Ca₇Bi₃O₂ (space group I4/mmm, tetragonal), biaxial ε∥ = +0.8%, (001) plane
functional: r²SCAN
perpendicular strain ε⊥ along the (001) normal: -1.168 %

C6H14P4O4Te2 (space group P-1), +1.2% biaxial strain in the (001) plane
functional: HSE06+D3(BJ)
calculated Eg (direct): 1.287 eV
orientationally averaged effective hole mass (harmonic average): 2.005 m₀

Ca₂Zn₂S₃Se (space group P3m1, trigonal)
functional: PET-MAD-S 1.6 (machine-learned potential)
volume: 26.0 Å^3/atom

Ag₂HgZrS₂Te₂ (space group C2, monoclinic)
functional: TPSS
calculated band gap: 0.44 eV

Pd2CuIn (space group P4/mmm)
functional: r²SCAN
a-axis length: 4.062 angstrom
unit cell dimension c: 3.695 angstrom
mass density: 10.66 g/cm³
mean nearest-neighbour (NN) spacing: 2.746 angstrom
shortest bond length from Pd to its first coordination sphere: 2.746 angstrom
longest Pd–neighbour distance in the first coordination sphere: 2.872 angstrom

CClP (space group I4mm, tetragonal), pressure: 1.5 GPa
functional: rVV10
volume: 25.8 Å^3/atom

Cs₂UO₄ (space group I4/mmm, tetragonal), +2.25% biaxial strain in (001), no Poisson relaxation
functional: r2SCAN+D3(BJ)
remark: without LO-TO splitting
highest phonon wavenumber at q = 0 (without LO–TO splitting): 687 cm^-1

Cr₃Pt₄Cu (space group P4/mmm, tetragonal)
functional: GGA-PBEsol
remark: not the ground state
mass density: 15.76 g/cm³
mean nearest-neighbour (NN) spacing: 2.615 angstrom
a-axis length: 2.655 angstrom
unit cell dimension c: 14.95 angstrom
avg. NN distance at the Cr site (12 neighbors): 2.644 angstrom

MgHgMn₂Te₄ (space group R3m, rhombohedral)
functional: HSE
remark: not the ground state
calculated band gap: 1.23 eV

K₂LiGaF₆ (space group Fm-3m, cubic), pressure: 7.5 GPa
functional: vdW-DF3-opt2
calculated Eg (direct): 6.838 eV

BaSr₃Zr₄O₁₂ (space group P-42m, tetragonal), +1% biaxial strain in (001), no Poisson relaxation
functional: GGA-PBEsol
electron effective mass m*: 0.66 m₀

Cu2PbAs2 (space group I-42d)
functional: PET-OMAD-S (machine-learned potential)
E_form: 0.27 eV/atom